Calculated properties

Compound	Case	Theory	Remark	Result
α-cristobalite SiO$_{2}$(101) surface with a single-silanol density of 4.9 nm⁻²	reaction O-Ru(EtCp)* + N2H4 → O-Ru(NHNH2)* + EtCpH (co-reactant's ligand exchange; following O-H* + Ru(EtCp)(dmpd) → O-Ru(EtCp)* + Hdmpd; the grafted Ru is bonded to one O and one OH of the surface; dmpd = 2,4-dimethylpentadienyl), 1.63 nm² surface cell	r²SCAN+rVV10	the reference surface relaxed to a lower form	ZPE contribution to the surface reaction barrier E$_{a}$, referenced to the adsorbed reactant -0.16 eV; ZPE(TS) − ZPE(separated reactants) -0.11 eV; zero-point correction to E$_{ads}$ before reaction 0.05 eV; difference in zero-point energy between the separated products and the separated reactants (products minus reactants) -0.05 eV
Si(100)-(2×1):H with one H on each dimer atom	etch step (*Si)2(*SiH)Si(OH) + H2O(g) + H2O(g) → (*Si)2Si(OH)2 + *SiH2 + H2O(g) (H2O breaking the Si-Si dimer bond, with a second H2O as the proton's relay), 1.18 nm² surface cell	r²SCAN+rVV10	-	zero-point energy contribution to the activation energy from the adsorbed state -0.08 eV; ΔZPE of the transition state relative to the separated reactants 0.11 eV; ZPE correction to ΔE$_{coads}$ of both molecules before reaction 0.20 eV; reaction ZPE change, ΔZPE_rxn (separated products minus separated reactants) 0.01 eV
OH-terminated α-Al$_{2}$O$_{3}$(0001) with a bridging-OH coverage of 15.3 per nm²	reaction O-H* + O-MoCl4* → (O)2MoCl3* + HCl (later ligand exchange; following O-H* + MoCl5 → O-MoCl4* + HCl; the grafted Mo is bonded to one O of the surface), 1.37 nm² surface cell	r²SCAN+rVV10	-	ZPE contribution to the activation energy -0.05 eV
hydroxylated hexagonal La2O3(0001), with 10.0 OH per nm²	etch step *La + *OH + HBr(g) → *La-Br + H2O(g) (HBr turning OH into H2O), 1.20 nm² cell	r²SCAN+rVV10	the saddle covers only a later part of the step; the saddle may be that of another motion; the surface has many forms, and lower ones may exist; the surface is metastable, as it has a lower form	ZPE correction to the activation energy (from the start of the reaction path) 0.00 eV; ΔZPE of the transition state relative to the separated reactants 0.17 eV